{"formula": "alpha-quartz SiO2", "sg": "P3_221", "case": "gold-on-silicon substitution (Au_{Si}), charge -3, atom: O with 1 Si at 1.54 Å, 2.6 Å from the defect", "xc": "DFT (r2SCAN)", "ground-state q_Bader(O) [e]": -1.53, "shift in the QTAIM atomic charge of O from its value in the defect-free crystal [e]": 0.09}
{"formula": "hydroxyl-covered (0001) face of alpha-Al2O3 bearing 15.3 bridged OH groups per square nanometre", "case": "O atom (in C2H6AlO3; bonded to 2 O) of the adsorbed product of the step O-AlMe2* + O3 → O-AlMe(OOOMe)* (earlier: AlMe3 monomer binds at O-H and loses Me as CH4), at a coverage of 0.73/nm²", "xc": "r2SCAN on r2SCAN+rVV10 geometries", "remark": "the product may have lower forms; less sure, as electrons probably drifted into a level that the hole pulls down", "Bader charge of O with the core hole (hole charge included) [e]": 0.01, "Bader electrons gained by the adsorbate upon core-hole creation (overestimates the charge transfer)": 0.16}
{"formula": "ordered Hf0.5Zr0.5O2", "sg": "Pc", "case": "magnesium–carbon complex (Mg_{Hf}–C_{O}), ferroelectric orthorhombic phase with alternating (001) planes of Hf and Zr, q = +2, at the O site neighboring 2 Hf at 2.04–2.13 Å and 1 Zr at 2.17 Å", "xc": "DFT (r2SCAN)", "Bader charge of one O atom 4.1 Å from the defect center [e]": -1.35, "Bader charge of one O atom 4.9 Å from the defect center [e]": -1.32, "Bader charge of one O atom 5.1 Å from the defect center [e]": -1.33, "Bader charge of one O atom 5.7 Å from the defect center [e]": -1.33}
{"formula": "hydroxylated monoclinic HfO2 (-111) facet with 2.3 terminal OH and 2.3 μ-OH groups per nm²", "case": "surface O atom (bonded to 2 Hf, and to Mo of the adsorbate; 0.5 Å below the adsorbate-free surface's top heavy atom) beside intact adsorbed MoOCl4, at a coverage of 0.76/nm²", "xc": "r2SCAN on r2SCAN+rVV10 geometries", "remark": "partly dissociated, with a bond stretched by over 18%; a bond of the surface opens", "ground-state partial charge on O from Bader analysis [e]": -1.08, "Bader charge of O with the core hole (hole charge included) [e]": -0.74}
{"formula": "anatase TiO2", "sg": "I4_1/amd", "case": "magnesium-on-titanium substitution (Mg_{Ti}), charge -2, atom: O with 2 Ti at 1.86 to 1.87 Å and 1 Mg at 2.10 Å, 2.1 Å from the defect", "xc": "DFT (r2SCAN)", "ground-state q_Bader(O) [e]": -1.18, "shift in the QTAIM atomic charge of O from its value in the defect-free crystal [e]": -0.02}
{"formula": "clean W(110) surface", "case": "O atom (bonded to C, and to W of the surface) of intact adsorbed CO, at a coverage of 0.88/nm²", "xc": "r2SCAN on r2SCAN+rVV10 geometries", "ground-state partial charge on O from Bader analysis [e]": -1.17, "Bader charge of O with the core hole (hole charge included) [e]": -0.77, "Bader electrons gained by the adsorbate upon core-hole creation (overestimates the charge transfer)": 0.86}
{"formula": "clean rutile SnO2(110) surface", "case": "surface O atom (bonded to 3 Sn, and to Hf of the adsorbate; 1.3 Å below the adsorbate-free surface's top heavy atom) beside the adsorbed product of the step HfCl4 → HfCl3* + Cl*, at a coverage of 0.78/nm²", "xc": "r2SCAN on r2SCAN+rVV10 geometries", "remark": "the product may have lower forms", "ground-state partial charge on O from Bader analysis [e]": -1.31, "Bader charge of O with the core hole (hole charge included) [e]": -0.83}
{"formula": "Ir(111)-(2×2) with 0.25 ML of O in fcc sites", "case": "surface O atom (bonded to 3 Ir, and to Mg of the adsorbate; 0.1 Å above the adsorbate-free surface's top heavy atom) beside intact adsorbed MgCp2, at a coverage of 0.98/nm²", "xc": "r2SCAN on r2SCAN+rVV10 geometries", "remark": "partly dissociated, with a bond stretched by over 18%", "ground-state partial charge on O from Bader analysis [e]": -1.01, "Bader charge of O with the core hole (hole charge included) [e]": -0.74}
{"formula": "clean (110) surface of NiAl", "case": "O atom (bonded to C; one of 2 alike) of intact adsorbed CoCp(CO)2, at a coverage of 1.08/nm²", "xc": "r2SCAN on r2SCAN+rVV10 geometries", "ground-state partial charge on O from Bader analysis [e]": -1.18, "Bader charge of O with the core hole (hole charge included) [e]": -0.77, "Bader electrons gained by the adsorbate upon core-hole creation (overestimates the charge transfer)": 0.91}
{"formula": "indium gallium zinc oxide (InGaZnO4)", "sg": "P2/m", "case": "hafnium-on-indium substitution (Hf_{In}), Ga and Zn ordered in rows, charge +1, on the In site with 6 O at 2.17 to 2.23 Å, atom: O with 1 Ga at 1.88 Å, 2 Zn at 2.00 Å and 1 Hf at 2.33 Å, 2.3 Å from the defect", "xc": "DFT (r2SCAN)", "ground-state q_Bader(O) [e]": -1.32, "shift in the QTAIM atomic charge of O from its value in the defect-free crystal [e]": -0.02}
{"formula": "hydrogen-passivated Si(100)-2×1 surface with a single H on every dimer atom", "case": "O atom (in C11H21O2; bonded to H and C; donating an H bond to O) of reacted 2,2,6,6-tetramethyl-3,5-heptanedione (enol) (turned into C11H21O2 (with H from the slab, on Si)), at a coverage of 0.42/nm²", "xc": "r2SCAN on r2SCAN+rVV10 geometries", "remark": "other products may be lower", "ground-state partial charge on O from Bader analysis [e]": -1.25, "Bader charge of O with the core hole (hole charge included) [e]": -0.76, "Bader electrons gained by the adsorbate upon core-hole creation (overestimates the charge transfer)": 0.11}
{"formula": "zinc-blende ZnS(110), with one H2S for each top Zn, a third of them split into SH and H", "case": "O atom (in ClMoO2; bonded to Mo; accepting an H bond from S; one of 2 alike) of the adsorbed product of the step S-H* + MoO2Cl2 → S-MoO2Cl* + HCl, coverage 0.82 per nm²", "xc": "r2SCAN on r2SCAN+rVV10 geometries", "remark": "the surface is metastable, as it has a lower form; the product may have lower forms", "ground-state partial charge on O from Bader analysis [e]": -0.87, "peak-to-peak variation of the initial-state oxygen 1s shift among like atoms [eV]": 0.06}